compound, space group, system, measured, theory, result
SnCN2, Cm, -, -, r2SCAN+rVV10, calculated density 3.60 g/cm^3; atomization energy per atom 5.00 eV/atom
HgZn3S4, I-42m, -, -, r2SCAN+rVV10, calculated density 5.26 g/cm^3; E_hull (compound itself excluded from the hull) 19 meV/atom; atomization energy per atom 3.02 eV/atom
MnSnSi2O6, C2/c, -, -, r2SCAN+U, calculated density 4.40 g/cm^3; E_hull (compound itself excluded from the hull) 63 meV/atom
Sc2Sn3Br12, Ia-3d, -, -, r2SCAN+rVV10, calculated density 4.68 g/cm^3; E_hull (compound itself excluded from the hull) 29 meV/atom; atomization energy per atom 3.48 eV/atom
Zn2Ti5N4, R-3m, spin-restricted, -, DFT-r2SCAN, calculated density 5.71 g/cm^3; atomization energy per atom 5.60 eV/atom; DOS at EF 0.512 per eV per atom
Nb2WB2, P4/mbm, -, -, DFT-PBEsol, calculated density 10.78 g/cm^3; DOS at EF 0.26 per eV per atom
Ba6Pb2Ti3SnO18, Cm, -, -, DFT-r2SCAN, calculated density 7.04 g/cm^3; E_hull (compound itself excluded from the hull) 20 meV/atom; atomization energy per atom 5.61 eV/atom
AgInSi2As4, I-4, -, -, DFT-r2SCAN, calculated density 5.10 g/cm^3; E_hull (compound itself excluded from the hull) 34 meV/atom; atomization energy per atom 3.39 eV/atom
Zr2Fe3Ni, P1, -, -, DFT-r2SCAN, calculated density 7.72 g/cm^3; E_hull (compound itself excluded from the hull) 38 meV/atom; atomization energy per atom 5.23 eV/atom; DOS at EF 0.73 per eV per atom
Nb3TeS3, P6_3/m, -, -, r2SCAN+rVV10, calculated density 5.38 g/cm^3; E_hull (compound itself excluded from the hull) 141 meV/atom; atomization energy per atom 5.57 eV/atom; DOS at EF 0.33 per eV per atom
Cu2Sc5Te8, R-3m, -, -, rev-vdW-DF2, calculated density 5.65 g/cm^3; E_hull (compound itself excluded from the hull) 112 meV/atom; DOS at EF 0.32 per eV per atom
LiNi16Si24Te8, P-3m1, -, -, DFT-r2SCAN, calculated density 5.59 g/cm^3; E_hull (compound itself excluded from the hull) 70 meV/atom; atomization energy per atom 4.52 eV/atom; DOS at EF 0.45 per eV per atom
Li2Co2Ga3, I4/mmm, -, -, r2SCAN+rVV10, calculated density 6.12 g/cm^3; E_hull (compound itself excluded from the hull) 75 meV/atom; atomization energy per atom 3.39 eV/atom; DOS at EF 0.38 per eV per atom
Ti4Mn4Si7, I4/mmm, -, -, DFT-r2SCAN, calculated density 5.04 g/cm^3; E_hull (compound itself excluded from the hull) 18 meV/atom; atomization energy per atom 4.87 eV/atom; DOS at EF 0.53 per eV per atom
Ni(NO3)2, I4_1/a, -, -, r2SCAN+U+rVV10, calculated density 2.61 g/cm^3; E_hull (compound itself excluded from the hull) 66 meV/atom
orthorhombic CoSe2, Pnnm, -, "density = 7.22 g/cm³ (hastite, calculated from X-ray cell)", DFT-r2SCAN, calculated density 6.90 g/cm^3; E_hull (compound itself excluded from the hull) -43 meV/atom; atomization energy per atom 3.60 eV/atom; DOS at EF 0.29 per eV per atom
RhBi3, Pnma, -, "density = 11.34 g/cm³ (powder, 293 K, annealed at 250 C, immersion in CCl4)", DFT-r2SCAN, calculated density 10.93 g/cm^3; atomization energy per atom 3.19 eV/atom; DOS at EF 0.53 per eV per atom
LaScO3, R-3c, -, "LaScO3 (perovskite, Pnma): density = 5.786 g/cm³ (from unit-cell volume)", r2SCAN+U, calculated density 5.79 g/cm^3; E_hull (compound itself excluded from the hull) 22 meV/atom
K2HfO2(O2), C2/c, -, -, DFT-r2SCAN, calculated density 4.62 g/cm^3; E_hull (compound itself excluded from the hull) 38 meV/atom; atomization energy per atom 5.13 eV/atom
Pb2YSbO6, C2, -, -, DFT-r2SCAN, calculated density 8.26 g/cm^3; E_hull (compound itself excluded from the hull) 11 meV/atom; atomization energy per atom 4.98 eV/atom
AlTaO4, I4_1md, -, "AlTaO4 (alumotantite, Pbcn): density = 7.47 g/cm³", DFT-r2SCAN, calculated density 7.30 g/cm^3; E_hull (compound itself excluded from the hull) 42 meV/atom; atomization energy per atom 6.96 eV/atom
Ni4Cu14Be16TlBi, P4mm, -, -, DFT-PBEsol, calculated density 7.30 g/cm^3; E_hull (compound itself excluded from the hull) 37 meV/atom; DOS at EF 0.34 per eV per atom
Ca10O(PO4)6, P-6, -, -, DFT-r2SCAN, calculated density 3.09 g/cm^3; E_hull (compound itself excluded from the hull) 3 meV/atom; atomization energy per atom 5.88 eV/atom
PdPtSe2, P4_2/m, -, -, r2SCAN+rVV10, calculated density 9.70 g/cm^3; E_hull (compound itself excluded from the hull) 16 meV/atom; atomization energy per atom 4.36 eV/atom; DOS at EF 0.02 per eV per atom